At the PBEsol level, CuCo$_{4}$ (I4/m, #87) shows a mass density of 9.425 g/cc, an average nearest-neighbor distance ⟨d$_{NN}$⟩ of 2.427 Å, a lattice parameter along the a axis of 5.493 Å, a lattice constant c of 3.494 Å and a ⟨d$_{NN}$⟩ (Cu site, 12-fold coordination) of 2.468 Å.
At the r2SCAN level, Sn$_{3}$PbO$_{8}$ (Immm, #71) shows a mass density of 7.584 g/cc, an average nearest-neighbor distance ⟨d$_{NN}$⟩ of 2.073 Å, a lattice parameter along the a axis of 6.517 Å, a lattice parameter b of 6.805 Å, a lattice constant c of 6.826 Å and a ⟨d$_{NN}$⟩ (Sn site, 6-fold coordination) of 2.074 Å.
As measured, HgI (tetragonal, I4/mmm) at ambient pressure has a density of 7.7 g/cm³ (298 K). According to r2SCAN+D3(BJ), HgI (F$\bar{4}$3m, #216) (at 0.5 GPa) has a mass density of 6.066 g/cc, an average nearest-neighbor distance ⟨d$_{NN}$⟩ of 3.076 Å and a shortest Hg nearest-neighbor distance of 3.076 Å.
At the PBEsol level, Mg3Pb3Cu4In4 (Cm) (Cm order with 88% unlike pairs) shows a mass density of 8.088 g/cc, an average nearest-neighbor distance ⟨d$_{NN}$⟩ of 2.846 Å, a lattice parameter along the a axis of 6.391 Å, a lattice parameter b of 6.081 Å, a lattice constant c of 14.98 Å and a β angle of the conventional unit cell of 96.81 °.
Experiment gives LuC2 (I4/mmm) a density of 8.728 g/cm³ (X-ray). At the PBEsol level, LuC2 (C2/m) shows a mass density of 9.230 g/cc, an average nearest-neighbor distance ⟨d$_{NN}$⟩ of 1.659 Å, a lattice parameter along the a axis of 4.956 Å, a lattice parameter b of 4.876 Å, a lattice constant c of 5.994 Å and a β angle of the conventional unit cell of 98.68 °.
At the PBEsol level, Cs2TeO4 (I4/mmm) shows a mass density of 6.025 g/cc, an average nearest-neighbor distance ⟨d$_{NN}$⟩ of 2.217 Å, a lattice parameter along the a axis of 4.071 Å, a lattice constant c of 15.21 Å and a ⟨d$_{NN}$⟩ (Cs site, 9-fold coordination) of 3.073 Å.
When unstrained FeIr3 (chengdeite, Pm-3m) is measured, the density is 19.3 g/cm³ (X-ray density). At the PBEsol level, FeIr3 (Pm-3m) (+1.6% uniaxial strain along [001]) shows a mass density of 19.50 g/cc, an average nearest-neighbor distance ⟨d$_{NN}$⟩ of 2.652 Å, a shortest Fe–X distance (X in the first shell) of 2.652 Å, a distance from iron to the furthest atom in its first coordination sphere of 2.680 Å and a mean transverse strain ε$_{trans}$ of -0.491 %.
According to PBEsol, KLu2NbO6 (P21/c) has a mass density of 7.015 g/cc, an average nearest-neighbor distance ⟨d$_{NN}$⟩ of 2.054 Å, a lattice parameter along the a axis of 5.405 Å, a lattice parameter b of 5.508 Å, a lattice constant c of 10.36 Å and a β angle of the conventional unit cell of 117.5 °.
At the r2SCAN level, Pd$_{2}$CuIn (Fm$\bar{3}$m, #225) shows a mass density of 10.59 g/cc, an average nearest-neighbor distance ⟨d$_{NN}$⟩ of 2.711 Å, a lattice parameter along the a axis of 6.261 Å and a ⟨d$_{NN}$⟩ (In site, 8-fold coordination) of 2.711 Å.
Measurements on Bi (A7, R-3m) at ambient pressure find a density of 9.79 g/cm³ (298 K). At the PBEsol level, Bi (Pnma) (at 6 GPa) shows a mass density of 12.39 g/cc, an average nearest-neighbor distance ⟨d$_{NN}$⟩ of 3.192 Å, a shortest Bi–X distance (X in the first shell) of 3.192 Å, a distance from bismuth to the furthest atom in its first coordination sphere of 3.266 Å and a ΔV/V of -15.72 %.
At the r2SCAN level, K$_{2}$CoF$_{6}$ (Fm$\bar{3}$m, #225) shows a mass density of 3.122 g/cc, an average nearest-neighbor distance ⟨d$_{NN}$⟩ of 2.076 Å, a lattice parameter along the a axis of 8.114 Å and a ⟨d$_{NN}$⟩ (K site, 12-fold coordination) of 2.875 Å.
According to PBEsol, TlLiZnS2 (I-4m2) has a mass density of 5.707 g/cc, an average nearest-neighbor distance ⟨d$_{NN}$⟩ of 2.570 Å, a lattice parameter along the a axis of 3.906 Å, a lattice constant c of 13.00 Å and a ⟨d$_{NN}$⟩ (Tl site, 20-fold coordination) of 3.639 Å.
According to PBEsol, Be$_{2}$Hg$_{2}$Se$_{3}$Te (Cm, #8) has a mass density of 6.819 g/cc, an average nearest-neighbor distance ⟨d$_{NN}$⟩ of 2.387 Å, a lattice parameter along the a axis of 6.956 Å, a lattice parameter b of 4.017 Å, a lattice constant c of 13.86 Å and a β angle of the conventional unit cell of 99.72 °.
According to PBEsol, Au$_{8}$Zn$_{2}$Tl (C2/m, #12) has a mass density of 16.44 g/cc, an average nearest-neighbor distance ⟨d$_{NN}$⟩ of 2.671 Å, a lattice parameter along the a axis of 18.31 Å, a lattice parameter b of 3.117 Å, a lattice constant c of 7.305 Å and a β angle of the conventional unit cell of 112.3 °.
According to HSE06, BaSr$_{2}$Bi$_{2}$O$_{6}$ (I4/mmm, #139) has a mass density of 6.811 g/cc, an average nearest-neighbor distance ⟨d$_{NN}$⟩ of 2.258 Å, a lattice parameter along the a axis of 4.524 Å, a lattice constant c of 19.69 Å and a ⟨d$_{NN}$⟩ (Bi site, 5-fold coordination) of 2.219 Å.
At the r2SCAN level, Ca2AgSbS4 (Cmmm) shows a mass density of 4.069 g/cc and an average nearest-neighbor distance ⟨d$_{NN}$⟩ of 2.791 Å.
According to PBEsol, Ga$_{2}$In$_{4}$P$_{5}$As (P3m1, #156) has a mass density of 4.765 g/cc, an average nearest-neighbor distance ⟨d$_{NN}$⟩ of 2.469 Å, a lattice parameter along the a axis of 4.077 Å, a lattice constant c of 20.06 Å and a ⟨d$_{NN}$⟩ (In site, 4-fold coordination) of 2.533 Å.
According to PBEsol, Co$_{2}$Ag$_{2}$Ru (I4mm, #107) has a mass density of 10.72 g/cc, an average nearest-neighbor distance ⟨d$_{NN}$⟩ of 2.529 Å, a lattice parameter along the a axis of 2.654 Å, a lattice constant c of 19.10 Å and a ⟨d$_{NN}$⟩ (Ru site, 13-fold coordination) of 2.716 Å.
At the PBEsol level, Hg$_{2}$Sn$_{2}$AsSb$_{3}$ (Fmm2, #42) shows a mass density of 6.834 g/cc and an average nearest-neighbor distance ⟨d$_{NN}$⟩ of 2.695 Å.
According to r2SCAN, Pb$_{3}$Ge$_{3}$Si$_{2}$ (R3m, #160) has a mass density of 6.737 g/cc, an average nearest-neighbor distance ⟨d$_{NN}$⟩ of 2.565 Å, a lattice parameter along the a axis of 3.872 Å, a lattice constant c of 51.01 Å and a ⟨d$_{NN}$⟩ (Pb site, 4-fold coordination) of 3.265 Å.
According to r2SCAN, In$_{4}$NAsBi$_{2}$ (P3m1, #156) has a mass density of 6.807 g/cc, an average nearest-neighbor distance ⟨d$_{NN}$⟩ of 2.549 Å, a lattice parameter along the a axis of 4.297 Å, a lattice constant c of 14.74 Å and a ⟨d$_{NN}$⟩ (Bi site, 4-fold coordination) of 2.866 Å.
According to r2SCAN, LaPd3Ge (Imma) has a mass density of 8.784 g/cc, an average nearest-neighbor distance ⟨d$_{NN}$⟩ of 2.624 Å, a lattice parameter along the a axis of 5.482 Å, a lattice parameter b of 8.768 Å, a lattice constant c of 8.351 Å and a ⟨d$_{NN}$⟩ (La site, 15-fold coordination) of 3.342 Å.
According to PBEsol, Co$_{8}$BC$_{3}$ (C2/m, #12) (spins alternating (001) planes) has a mass density of 8.080 g/cc and an average nearest-neighbor distance ⟨d$_{NN}$⟩ of 1.878 Å.
According to r2SCAN, HfZr$_{3}$Co$_{4}$Pt$_{4}$In$_{4}$ (P$\bar{4}$3m, #215) has a mass density of 11.78 g/cc, an average nearest-neighbor distance ⟨d$_{NN}$⟩ of 2.795 Å, a lattice parameter along the a axis of 6.477 Å and a ⟨d$_{NN}$⟩ (Pt site, 8-fold coordination) of 2.805 Å.
According to r2SCAN, RhCu$_{6}$Pt (P$\bar{6}$m2, #187) has a mass density of 11.44 g/cc, an average nearest-neighbor distance ⟨d$_{NN}$⟩ of 2.564 Å, a lattice parameter along the a axis of 5.202 Å, a lattice constant c of 4.206 Å and a ⟨d$_{NN}$⟩ (Cu site, 12-fold coordination) of 2.590 Å.
At the HSE06 level, NaZn$_{4}$As$_{3}$ (P4/mmm, #123) shows a mass density of 5.005 g/cc, an average nearest-neighbor distance ⟨d$_{NN}$⟩ of 2.642 Å, a lattice parameter along the a axis of 4.119 Å, a lattice constant c of 9.958 Å and a ⟨d$_{NN}$⟩ (Na site, 20-fold coordination) of 3.776 Å.
At the r2SCAN level, BaPdS$_{3}$ (P6$_{3}$/mmc, #194) shows a mass density of 4.847 g/cc, an average nearest-neighbor distance ⟨d$_{NN}$⟩ of 2.588 Å, a lattice parameter along the a axis of 6.681 Å, a lattice constant c of 6.025 Å and a ⟨d$_{NN}$⟩ (S site, 2-fold coordination) of 2.400 Å.
According to r2SCAN, Ru$_{7}$Mn$_{3}$ (P3m1, #156) has a mass density of 11.39 g/cc, an average nearest-neighbor distance ⟨d$_{NN}$⟩ of 2.538 Å, a lattice parameter along the a axis of 2.663 Å, a lattice constant c of 20.72 Å and a ⟨d$_{NN}$⟩ (Ru site, 12-fold coordination) of 2.642 Å.
According to r2SCAN, La$_{2}$NiCu (P4/mmm, #123) has a mass density of 7.182 g/cc, an average nearest-neighbor distance ⟨d$_{NN}$⟩ of 3.087 Å, a lattice parameter along the a axis of 3.585 Å, a lattice constant c of 7.195 Å and a shortest Ni nearest-neighbor distance of 3.065 Å.
Experiment gives AgGaS2 (I-42d) a density of 4.7 g/cm³. According to r2SCAN, AgGaS$_{2}$ (R$\bar{3}$m, #166) has a mass density of 5.656 g/cc, an average nearest-neighbor distance ⟨d$_{NN}$⟩ of 2.548 Å, a lattice parameter along the a axis of 3.569 Å, a lattice constant c of 19.30 Å and a ⟨d$_{NN}$⟩ (Ga site, 6-fold coordination) of 2.476 Å.
According to r2SCAN, Ta$_{4}$AlPb (I422, #97) has a mass density of 14.19 g/cc, an average nearest-neighbor distance ⟨d$_{NN}$⟩ of 2.717 Å, a lattice parameter along the a axis of 6.463 Å, a lattice constant c of 5.368 Å and a ⟨d$_{NN}$⟩ (Pb site, 10-fold coordination) of 2.780 Å.
According to HSE06+D3, TiSHI (R3m, #160) has a mass density of 5.050 g/cc, an average nearest-neighbor distance ⟨d$_{NN}$⟩ of 2.290 Å, a lattice parameter along the a axis of 3.427 Å, a lattice constant c of 20.16 Å and a ⟨d$_{NN}$⟩ (I site, 6-fold coordination) of 2.786 Å.